SnAs2S (Pmn21), gap: HSE06, wavelength: 589, thickness: 500
functional: r²SCAN+rVV10 with independent particles and HSE06's gap, at long wavelengths
long-wavelength refractive index (IPA): 3.74
static birefringence Δn (IPA): 0.315

rhombohedral NaTaO3 (R-3, #148), gap: HSE06, wavelength: 589, thickness: 500
functional: r²SCAN with independent particles and HSE06's gap, at long wavelengths
long-wavelength refractive index (IPA): 1.89
static birefringence Δn (IPA): 0.136

orthorhombic Ba2NiO3 (Immm, #71), gap: HSE06, wavelength: 589, thickness: 500
functional: r²SCAN with independent particles and HSE06's gap, at long wavelengths
long-wavelength refractive index (IPA): 2.09
static birefringence Δn (IPA): 0.091

tetragonal AgSiF5 (I-4, #82), gap: HSE06, wavelength: 589, thickness: 500
functional: r²SCAN with independent particles and HSE06's gap, at long wavelengths
long-wavelength refractive index (IPA): 1.45
static birefringence Δn (IPA): 0.020

monoclinic NbOClF (C2, #5), gap: HSE06, wavelength: 459, thickness: 500
functional: r²SCAN+rVV10 with independent particles and HSE06's gap, at long wavelengths
long-wavelength refractive index (IPA): 2.14
static birefringence Δn (IPA): 0.423

rhombohedral CsIO3 (R3m, #160), gap: HSE06, wavelength: 589, thickness: 500
functional: r²SCAN+rVV10 with independent particles and HSE06's gap, at long wavelengths
long-wavelength refractive index (IPA): 1.90
static birefringence Δn (IPA): 0.168

Ca2TaN3 (C2/m), gap: HSE06, wavelength: 589, thickness: 500
functional: r²SCAN with independent particles and HSE06's gap, at long wavelengths
long-wavelength refractive index (IPA): 2.75
static birefringence Δn (IPA): 0.100

tetragonal Cs3AsO4 (I-42m, #121), gap: HSE06, wavelength: 589, thickness: 500
functional: r²SCAN with independent particles and HSE06's gap, at long wavelengths
long-wavelength refractive index (IPA): 1.66
static birefringence Δn (IPA): 0.003